DFT results

Task: estimate the r²SCAN result for the recoil ejection of HfF4 from the surface of fluorinated monoclinic HfO2(-111), with 18.3 F per nm², then modified (O replaced by 2 F: 2.3 per nm²) (collective kick of the HfF$_4$ unit (shared ligands in) along the surface normal, outward, 3 Hf–F and 2 F–Hf bonds to the surface, Hf at −1.52 Å relative to the highest atom, 1.31 nm² cell, 0 K).
Answer: avg. Bader charge (bonded Hf neighbors, pre-kick) 2.73 e